Computed values

compound; space group; functional; remark; spin polarization ratio near the Fermi energy [%]; largest atomic spin magnetic moment [μ_B]
Ag3Rh; P-6m2; GGA-PBEsol; doubtful; -26.45; 0.340